Relaxed structures from a DFT study of Cl on Te's site at the Zn core of the 30° Shockley partial in ZnTe (F-43m)

They can include metastable forms and reference structures, such as a clean host or a free molecule. Learned potentials proposed many of the starting structures, and made any amorphous part.

The defect in the dipole's cell (ClTe287Zn288, charge +1), relaxed in r2SCAN:
576
Lattice="23.1802 -21.2111 1.0321 21.8721 21.2111 -1.1864 0 0 17.2967" pbc="T T T"
Te 11.876 10.105 -0.56
Zn 14.382 10.982 -0.451
Zn 29.394 11.077 -0.529
Te 29.393 13.695 -0.493
Te 16.925 6.587 -0.391
Te 24.453 6.629 -0.351
Zn 19.414 7.479 -0.354
Zn 26.93 7.536 -0.41
Te 19.408 10.129 -0.383
Te 26.91 10.163 -0.433
Zn 21.903 11.024 -0.378
Te 14.413 13.654 -0.441
Te 21.92 13.668 -0.355
Zn 16.926 14.531 -0.367
Zn 24.42 14.569 -0.386
Zn 24.479 3.999 -0.255
Te 24.459 17.209 -0.313
Zn 19.504 18.091 -0.267
Zn 22.215 0.474 -0.055
Zn 14.734 0.343 0.002
Zn 29.669 0.452 -0.009
Te 24.976 -3.922 0.136
Zn 19.903 -3.097 0.114
Te 17.434 -3.983 0.172
Zn 27.489 -3.196 0.239
Cl 27.455 -0.57 0.235
Te 30.061 -7.497 0.299
Te 32.592 -3.924 0.292
Te 15.01 -7.518 0.352
Zn 32.573 -6.627 0.385
Zn 12.475 -3.079 0.354
Zn 10.019 -6.625 0.587
Te 10.003 -4.022 0.641
Te 40.163 -4.02 0.742
Zn 35.136 -3.143 0.654
Zn 5.091 -3.089 0.809
Te 35.358 -0.453 0.948
Te 42.812 -0.461 0.899
Te 5.176 -0.443 0.929
Zn 2.731 0.456 1.028
Zn 40.356 0.454 0.954
Te 40.547 3.096 1.176
Zn 5.516 3.967 1.279
Zn 35.686 4.103 1.325
Te 35.673 6.709 1.402
Zn 33.17 0.731 1.534
Zn 8.106 7.455 1.488
Te 10.687 2.97 1.567
Te 33.169 3.286 1.595
Zn 30.659 7.588 1.607
Te 30.653 10.201 1.616
Zn 13.167 3.895 1.72
Te 13.149 6.569 1.675
Te 28.196 6.644 1.743
Te 15.646 10.118 1.722
Zn 25.654 11.047 1.737
Zn 28.156 14.587 1.684
Zn 28.238 4.026 1.83
Te 20.696 6.613 1.818
Zn 15.646 7.453 1.758
Zn 23.179 7.507 1.81
Te 23.164 10.145 1.781
Zn 18.147 11.002 1.775
Te 18.172 13.658 1.796
Te 25.661 13.681 1.764
Zn 20.677 14.55 1.813
Te 25.81 3.045 1.863
Te 18.281 3.072 1.877
Zn 20.748 3.971 1.908
Te 20.727 17.199 1.886
Zn 23.236 18.106 1.863
Zn 11.168 0.298 1.981
Te 23.543 -0.467 2.077
Te 30.972 -0.459 2.142
Zn 18.497 0.432 2.101
Te 16.056 -0.473 2.169
Zn 25.979 0.439 2.182
Te 26.152 -18.105 2.283
Zn 21.187 -17.21 2.308
Te 21.182 -3.979 2.284
Zn 16.17 -3.106 2.339
Zn 23.657 -3.115 2.292
Te 21.251 -14.564 2.389
Te 28.753 -14.58 2.408
Zn 23.76 -13.684 2.374
Te 23.777 -11.028 2.4
Zn 26.282 -10.166 2.422
Zn 18.786 -10.138 2.432
Te 18.758 -7.501 2.412
Te 26.275 -7.499 2.391
Zn 21.245 -6.626 2.37
Te 28.77 -3.991 2.403
Zn 31.28 -3.142 2.417
Zn 16.308 -13.643 2.474
Te 31.301 -11.075 2.514
Te 16.291 -11.019 2.51
Zn 28.785 -6.678 2.456
Zn 13.759 -6.644 2.529
Te 13.721 -4.029 2.483
Zn 33.809 -10.207 2.618
Te 33.825 -7.517 2.57
Zn 11.282 -10.14 2.675
Te 11.27 -7.526 2.72
Zn 36.346 -6.679 2.748
Te 36.396 -4.003 2.819
Zn 8.808 -3.1 2.846
Te 6.305 -3.998 2.946
Zn 38.935 -3.131 2.909
Te 8.859 -0.477 3.083
Te 39.089 -0.466 3.102
Zn 6.436 0.477 3.085
Zn 36.668 0.511 3.132
Zn 44.068 0.453 3.075
Te 1.471 -0.45 3.175
Te 6.774 3.106 3.446
Zn 39.353 4.019 3.352
Te 36.841 3.13 3.462
Zn 9.364 3.913 3.641
Zn 34.433 7.589 3.588
Te 9.35 6.585 3.675
Zn 31.893 4.139 3.783
Te 31.927 6.738 3.755
Zn 11.87 7.43 3.82
Te 11.879 10.116 3.769
Zn 29.393 11.075 3.793
Te 29.393 13.695 3.831
Te 14.505 3.047 3.937
Te 16.929 6.595 3.937
Zn 26.928 7.53 3.91
Te 19.409 10.133 3.941
Te 26.91 10.159 3.888
Zn 14.385 10.988 3.876
Zn 21.905 11.024 3.945
Te 14.414 13.658 3.885
Zn 24.42 14.57 3.937
Te 29.496 3.125 3.995
Zn 16.986 3.942 4.02
Zn 24.523 3.959 4.033
Te 24.462 6.6 3.956
Zn 19.418 7.483 3.973
Te 21.92 13.669 3.968
Zn 16.927 14.533 3.959
Te 24.458 17.21 4.008
Te 22.056 3.075 4.067
Zn 19.504 18.092 4.059
Zn 22.257 0.44 4.24
Te 12.356 -0.499 4.309
Te 19.799 -0.455 4.262
Te 27.278 -0.474 4.289
Zn 14.787 0.422 4.319
Zn 29.701 0.517 4.283
Zn 19.908 -3.097 4.439
Te 22.401 -18.11 4.461
Zn 24.924 -17.218 4.453
Te 24.996 -14.564 4.533
Te 22.505 -7.504 4.536
Zn 24.999 -6.643 4.546
Te 17.443 -3.989 4.5
Te 24.944 -3.984 4.46
Zn 27.432 -3.134 4.52
Te 17.519 -14.558 4.622
Zn 20.023 -13.673 4.56
Zn 27.518 -13.703 4.572
Te 20.027 -11.029 4.59
Te 27.538 -11.037 4.591
Zn 22.525 -10.154 4.563
Te 30.065 -7.514 4.634
Zn 17.498 -6.623 4.579
Te 32.594 -3.926 4.626
Zn 12.457 -3.106 4.635
Zn 30.058 -10.2 4.674
Zn 15.043 -10.142 4.687
Te 15.018 -7.52 4.681
Zn 32.572 -6.629 4.711
Te 12.542 -11.008 4.819
Zn 10.023 -6.643 4.906
Te 10.005 -4.033 4.979
Zn 35.137 -3.143 4.981
Te 40.163 -4.019 5.068
Zn 5.092 -3.091 5.127
Te 42.813 -0.461 5.227
Te 5.182 -0.444 5.238
Te 35.366 -0.452 5.269
Zn 2.736 0.458 5.345
Zn 40.358 0.454 5.282
Zn 10.042 0.298 5.406
Te 40.545 3.097 5.499
Zn 5.531 3.963 5.62
Zn 35.697 4.108 5.655
Te 35.68 6.714 5.727
Te 10.584 2.962 5.809
Zn 8.115 7.436 5.848
Zn 33.187 0.74 5.877
Te 33.184 3.296 5.924
Zn 30.659 7.599 5.932
Te 30.655 10.211 5.941
Te 13.124 6.517 6.001
Te 15.637 10.101 6.047
Zn 28.147 14.58 6.01
Zn 13.129 3.812 6.052
Zn 28.228 4.033 6.147
Te 20.703 6.606 6.135
Te 28.197 6.656 6.068
Zn 15.62 7.429 6.083
Zn 23.188 7.493 6.116
Te 23.165 10.135 6.097
Zn 18.138 10.994 6.099
Zn 25.652 11.042 6.058
Te 18.169 13.652 6.12
Te 25.655 13.675 6.087
Zn 20.675 14.549 6.135
Te 18.296 3.071 6.2
Te 25.788 3.088 6.215
Zn 20.768 3.962 6.217
Te 20.728 17.198 6.21
Zn 23.241 18.106 6.187
Te 23.512 -0.454 6.427
Zn 18.512 0.43 6.405
Zn 25.963 0.458 6.411
Te 16.066 -0.464 6.48
Te 30.987 -0.44 6.462
Te 26.16 -18.106 6.608
Zn 21.184 -17.211 6.633
Te 21.179 -3.979 6.611
Zn 16.158 -3.103 6.648
Zn 23.655 -3.101 6.603
Te 21.249 -14.566 6.712
Te 28.757 -14.585 6.74
Zn 23.758 -13.685 6.698
Te 23.775 -11.032 6.724
Zn 26.281 -10.167 6.746
Te 18.756 -7.502 6.74
Te 26.273 -7.504 6.715
Zn 21.241 -6.625 6.695
Te 28.744 -3.979 6.693
Zn 31.251 -3.124 6.732
Zn 16.314 -13.643 6.801
Te 16.293 -11.019 6.837
Zn 18.787 -10.138 6.759
Zn 28.778 -6.654 6.774
Zn 13.758 -6.625 6.843
Te 13.706 -4.011 6.798
Te 31.303 -11.087 6.854
Zn 33.806 -10.204 6.946
Te 33.823 -7.515 6.898
Zn 11.285 -10.131 7
Te 11.271 -7.517 7.049
Zn 36.344 -6.678 7.074
Te 36.394 -4.002 7.147
Zn 8.768 -3.063 7.15
Zn 38.933 -3.131 7.235
Te 6.288 -4.01 7.269
Te 39.089 -0.467 7.429
Zn 6.475 0.389 7.407
Zn 44.074 0.451 7.401
Te 1.481 -0.45 7.498
Te 8.87 -0.511 7.543
Zn 36.667 0.509 7.457
Zn 39.358 4.017 7.679
Te 6.759 3.053 7.783
Te 36.848 3.129 7.79
Zn 34.434 7.59 7.91
Zn 9.35 3.781 7.987
Te 9.359 6.505 8.019
Zn 31.89 4.144 8.102
Te 31.928 6.742 8.078
Zn 11.858 7.418 8.137
Te 11.875 10.106 8.09
Zn 29.394 11.08 8.118
Zn 26.927 7.54 8.231
Te 26.911 10.168 8.213
Zn 14.381 10.982 8.198
Te 14.411 13.655 8.209
Te 29.395 13.698 8.154
Te 14.492 3.008 8.262
Te 29.493 3.129 8.312
Zn 16.962 3.928 8.328
Te 16.927 6.586 8.254
Te 24.454 6.627 8.287
Zn 19.416 7.476 8.286
Te 19.409 10.128 8.261
Zn 21.904 11.024 8.258
Te 21.921 13.668 8.289
Zn 16.925 14.531 8.282
Zn 24.421 14.569 8.26
Te 24.459 17.209 8.335
Te 22.049 3.084 8.396
Zn 24.508 3.992 8.36
Zn 19.503 18.091 8.383
Te 12.34 -0.551 8.501
Te 19.773 -0.453 8.594
Te 27.253 -0.456 8.581
Zn 14.735 0.343 8.643
Zn 22.227 0.447 8.566
Zn 29.68 0.516 8.587
Te 22.4 -18.111 8.785
Zn 24.923 -17.22 8.773
Te 17.43 -3.982 8.82
Te 24.944 -3.979 8.776
Zn 19.897 -3.095 8.758
Zn 27.431 -3.111 8.82
Te 17.523 -14.559 8.948
Te 24.993 -14.566 8.856
Zn 20.026 -13.673 8.885
Zn 27.512 -13.7 8.894
Te 20.029 -11.03 8.915
Te 27.537 -11.034 8.915
Zn 22.527 -10.154 8.886
Te 22.505 -7.504 8.859
Zn 17.491 -6.617 8.903
Zn 24.998 -6.637 8.865
Te 32.582 -3.919 8.943
Zn 30.051 -10.18 8.993
Zn 15.042 -10.135 9.009
Te 15.012 -7.512 9
Te 30.058 -7.499 8.954
Zn 32.567 -6.62 9.035
Zn 12.476 -3.078 9.002
Te 12.542 -11.006 9.143
Zn 10.021 -6.624 9.235
Te 10.005 -4.021 9.289
Zn 35.125 -3.142 9.304
Te 40.162 -4.02 9.393
Zn 5.092 -3.09 9.456
Te 35.358 -0.451 9.593
Te 42.811 -0.462 9.551
Te 5.176 -0.443 9.578
Zn 40.354 0.452 9.609
Zn 2.731 0.456 9.677
Te 40.547 3.095 9.828
Zn 5.516 3.968 9.928
Zn 35.696 4.107 9.979
Te 35.679 6.713 10.051
Zn 8.104 7.459 10.139
Zn 33.176 0.74 10.195
Te 10.688 2.97 10.214
Te 33.182 3.296 10.244
Te 13.151 6.569 10.323
Zn 30.66 7.599 10.255
Te 30.655 10.212 10.266
Zn 28.158 14.588 10.333
Zn 13.168 3.894 10.366
Te 28.196 6.662 10.39
Zn 15.648 7.452 10.403
Zn 23.171 7.524 10.432
Te 15.648 10.117 10.369
Te 23.162 10.158 10.421
Zn 18.149 11.001 10.42
Zn 25.655 11.05 10.383
Te 18.173 13.657 10.443
Te 25.662 13.684 10.412
Te 18.28 3.074 10.52
Te 25.78 3.099 10.534
Zn 20.75 3.969 10.532
Zn 28.221 4.04 10.452
Te 20.695 6.614 10.459
Zn 20.679 14.547 10.459
Te 20.728 17.197 10.534
Zn 23.238 18.105 10.511
Zn 11.171 0.298 10.628
Te 23.506 -0.449 10.748
Zn 18.49 0.434 10.734
Zn 25.957 0.464 10.688
Te 16.051 -0.472 10.815
Te 30.976 -0.44 10.78
Te 26.151 -18.105 10.932
Te 21.176 -3.978 10.929
Zn 23.648 -3.096 10.906
Zn 21.186 -17.212 10.959
Te 21.25 -14.566 11.039
Zn 23.76 -13.686 11.024
Te 23.776 -11.031 11.049
Te 26.273 -7.503 11.037
Zn 21.24 -6.625 11.014
Te 28.736 -3.968 11.012
Zn 16.171 -3.106 10.987
Te 28.752 -14.579 11.058
Zn 16.313 -13.642 11.123
Zn 26.282 -10.167 11.071
Zn 18.786 -10.138 11.081
Te 18.755 -7.501 11.061
Zn 28.775 -6.647 11.099
Te 13.721 -4.028 11.132
Zn 31.247 -3.123 11.054
Te 31.298 -11.069 11.169
Te 16.292 -11.017 11.159
Te 33.822 -7.515 11.219
Zn 13.761 -6.642 11.178
Zn 33.807 -10.204 11.267
Zn 11.285 -10.135 11.324
Te 11.272 -7.522 11.37
Zn 36.342 -6.678 11.398
Te 36.391 -4.001 11.468
Zn 8.81 -3.1 11.495
Te 6.307 -3.997 11.594
Zn 38.931 -3.131 11.559
Te 8.861 -0.476 11.73
Zn 6.438 0.477 11.733
Zn 44.068 0.453 11.726
Te 1.472 -0.451 11.824
Te 39.078 -0.466 11.756
Zn 36.651 0.507 11.784
Zn 39.353 4.017 12.004
Te 6.776 3.106 12.094
Te 36.841 3.126 12.117
Zn 34.434 7.59 12.234
Zn 9.365 3.913 12.289
Te 9.352 6.586 12.323
Zn 31.897 4.144 12.422
Te 31.927 6.741 12.403
Te 11.881 10.116 12.416
Zn 29.396 11.08 12.443
Zn 11.872 7.43 12.467
Te 26.912 10.169 12.539
Zn 14.387 10.987 12.524
Te 14.415 13.658 12.532
Te 29.395 13.699 12.481
Te 14.506 3.047 12.585
Te 29.493 3.137 12.622
Zn 24.476 4.047 12.638
Te 16.93 6.596 12.584
Te 24.444 6.665 12.601
Zn 19.419 7.485 12.615
Zn 26.931 7.542 12.554
Te 19.41 10.133 12.588
Zn 21.905 11.026 12.592
Te 21.921 13.67 12.617
Zn 16.928 14.531 12.607
Zn 24.421 14.57 12.585
Te 22.039 3.09 12.714
Zn 16.985 3.942 12.664
Te 24.459 17.21 12.656
Zn 19.505 18.09 12.707
Te 19.765 -0.456 12.914
Te 27.265 -0.464 12.881
Zn 22.204 0.451 12.871
Zn 29.692 0.535 12.9
Te 12.356 -0.499 12.958
Zn 14.787 0.422 12.967
Te 22.402 -18.11 13.111
Zn 24.925 -17.217 13.102
Te 24.936 -3.984 13.087
Zn 19.91 -3.098 13.084
Zn 27.416 -3.133 13.142
Te 24.997 -14.563 13.183
Zn 20.023 -13.673 13.209
Zn 27.518 -13.7 13.222
Te 20.026 -11.029 13.239
Te 27.538 -11.032 13.242
Zn 22.525 -10.154 13.21
Te 22.502 -7.503 13.183
Zn 17.498 -6.624 13.228
Zn 24.996 -6.646 13.185
Te 17.444 -3.989 13.151
Te 17.519 -14.559 13.273
Zn 30.053 -10.182 13.325
Zn 15.044 -10.142 13.335
Te 15.019 -7.52 13.33
Te 30.053 -7.49 13.284
Te 32.583 -3.921 13.263
Zn 12.459 -3.106 13.284
Zn 32.567 -6.624 13.358
Te 12.542 -11.007 13.468
Zn 10.025 -6.641 13.555
Te 10.006 -4.031 13.628
Zn 35.126 -3.142 13.628
Te 40.164 -4.02 13.715
Zn 5.093 -3.091 13.775
Te 42.81 -0.463 13.876
Te 5.184 -0.444 13.886
Te 35.327 -0.449 13.923
Zn 40.355 0.453 13.931
Zn 2.738 0.457 13.993
Zn 10.042 0.298 14.053
Te 40.547 3.096 14.15
Zn 5.532 3.963 14.268
Zn 35.686 4.1 14.306
Te 35.672 6.707 14.377
Zn 33.137 0.73 14.543
Te 10.585 2.962 14.457
Zn 8.115 7.438 14.495
Zn 25.688 0.67 14.568
Te 33.165 3.285 14.575
Te 13.126 6.517 14.649
Zn 30.662 7.597 14.582
Te 30.655 10.209 14.591
Zn 13.13 3.812 14.701
Te 28.197 6.659 14.718
Zn 15.622 7.429 14.731
Te 15.639 10.1 14.695
Zn 18.14 10.993 14.748
Zn 25.652 11.045 14.709
Te 25.655 13.677 14.737
Zn 28.148 14.582 14.66
Te 25.76 3.212 14.839
Zn 28.254 4.039 14.768
Te 20.698 6.616 14.788
Zn 23.178 7.51 14.778
Te 23.162 10.148 14.754
Te 18.171 13.651 14.768
Zn 20.677 14.547 14.785
Zn 23.241 18.105 14.835
Te 18.288 3.073 14.852
Zn 20.752 3.976 14.859
Te 20.73 17.197 14.858
Te 16.059 -0.465 15.134
Te 23.465 -0.463 15.085
Te 30.92 -0.458 15.116
Zn 18.501 0.434 15.063
Zn 23.675 -3.121 15.231
Te 26.161 -18.105 15.256
Zn 21.185 -17.209 15.282
Zn 23.76 -13.681 15.347
Zn 21.246 -6.623 15.343
Te 21.19 -3.973 15.262
Te 28.734 -3.929 15.346
Zn 16.158 -3.104 15.298
Te 21.251 -14.564 15.362
Te 28.758 -14.584 15.388
Te 23.778 -11.025 15.372
Zn 26.283 -10.16 15.396
Zn 18.788 -10.138 15.408
Te 18.76 -7.5 15.39
Te 26.273 -7.49 15.362
Zn 28.771 -6.632 15.43
Te 13.706 -4.012 15.448
Zn 31.265 -3.134 15.381
Zn 16.309 -13.645 15.45
Te 31.304 -11.083 15.498
Te 16.293 -11.021 15.487
Te 33.824 -7.515 15.541
Zn 13.758 -6.626 15.493
Zn 33.807 -10.203 15.592
Zn 11.285 -10.133 15.65
Te 11.272 -7.519 15.698
Zn 36.345 -6.678 15.72
Te 36.395 -4.002 15.789
Zn 8.768 -3.063 15.799
Te 6.288 -4.009 15.918
Zn 38.934 -3.131 15.881
Zn 44.075 0.451 16.047
Te 1.482 -0.451 16.145
Te 39.079 -0.466 16.074
Zn 6.476 0.388 16.055
Zn 36.654 0.507 16.099
Te 8.871 -0.51 16.192
Zn 39.355 4.019 16.326
Te 6.76 3.053 16.431
Te 36.844 3.126 16.438
Zn 9.351 3.78 16.634
Zn 34.414 7.57 16.559
Te 9.36 6.504 16.664
Te 31.906 6.699 16.728
Zn 31.847 4.09 16.753
Zn 11.859 7.418 16.785
Te 14.49 3.009 16.913
Te 22.032 3.095 17.049
Te 29.431 3.054 16.962
Zn 16.959 3.93 16.983
Te 12.34 -0.551 17.153
Te 19.775 -0.453 17.248
Te 22.402 -18.11 17.433
Zn 24.925 -17.219 17.421
Te 24.995 -14.564 17.504
Zn 20.028 -13.667 17.533
Zn 27.513 -13.699 17.542
Zn 22.536 -10.139 17.535
Te 22.525 -7.481 17.509
Zn 25.022 -6.608 17.516
Te 17.523 -14.557 17.596
Te 20.036 -11.022 17.563
Te 27.538 -11.032 17.562
Zn 30.053 -10.181 17.637
Zn 17.491 -6.62 17.552
Zn 15.034 -10.143 17.658
Te 12.534 -11.023 17.791
